{"compound": "AuPdO2", "space_group": "P6_3/mmc", "system": "Pd_Au^0 defect, simulation box of 32 atoms", "method": "HISS", "remark": "doubtful: the cells may be in different spin or electronic states, so their differences needn't come from the stated change", "density of states within about 0.4 eV of the Fermi energy [states/eV per atom]": 0.379}
{"compound": "tetragonal CuSrO2", "system": "Sc_Sr defect, 1 out of 8", "method": "optB88-vdW", "density of states within about 0.4 eV of the Fermi energy [states/eV per atom]": 0.178}
{"compound": "ordered Zr0.75Ti0.25N", "space_group": "P-1", "system": "Zr_Ti^0 defect, simulation box of 32 atoms", "method": "r2SCAN+D3(BJ)-ATM", "density of states within about 0.4 eV of the Fermi energy [states/eV per atom]": 0.357}
{"compound": "Nb3Ti5C4", "space_group": "Cm", "system": "B_i^0 defect, simulation box of 24 atoms", "method": "DFT (PBEsol)", "density of states within about 0.4 eV of the Fermi energy [states/eV per atom]": 0.552}
{"compound": "InPd2SrSi", "space_group": "P4/nmm", "system": "Pd_In^0 defect, simulation box of 30 atoms", "method": "hybrid DFT (HSE06)", "density of states within about 0.4 eV of the Fermi energy [states/eV per atom]": 0.420}
{"compound": "Mo5Al3", "space_group": "C2/c", "system": "Cr substituting for Mo (14-fold site), 1 in 20", "method": "hybrid DFT (HSE06)", "density of states within about 0.4 eV of the Fermi energy [states/eV per atom]": 0.451}
{"compound": "Zn9Zr2Y", "space_group": "C2/m", "system": "Hf_Zr defect, 1 out of 6", "method": "BLYP", "density of states within about 0.4 eV of the Fermi energy [states/eV per atom]": 0.675}
{"compound": "SnGeSe4", "system": "sheet", "method": "PBEsol+SOC", "density of states within about 0.4 eV of the Fermi energy [states/eV per atom]": 0.234}
{"compound": "Cr2Ti3Si3", "space_group": "P6_3/mcm", "system": "H_i^0 defect, simulation box of 32 atoms", "method": "hybrid DFT (HSE06)", "remark": "doubtful: the average over energy may be far from the value at the Fermi level itself, and can even change the other way", "density of states within about 0.4 eV of the Fermi energy [states/eV per atom]": 0.455}
{"compound": "Ag3Al5", "space_group": "P4mm", "system": "neutral Ag vacancy (site 3 of 3), 32-atom cell", "method": "hybrid DFT (HSE06)", "density of states within about 0.4 eV of the Fermi energy [states/eV per atom]": 0.260}
{"compound": "Sb3AsTe3", "space_group": "C2/m", "system": "Te_Sb^0 defect (site 3 of 3), simulation box of 42 atoms", "method": "r2SCAN+D3(BJ)", "density of states within about 0.4 eV of the Fermi energy [states/eV per atom]": 0.234}
{"compound": "GaNi2La2", "space_group": "Cmmm", "method": "DFT (PBEsol)", "density of states within about 0.4 eV of the Fermi energy [states/eV per atom]": 0.780}